Q: What does HSE06+D3 give for zinc blende CuCl?
A: The theoretical electronic band gap is 2.4 eV.
In experiments on CuCl (F-43m), the band gap is 3.3 eV.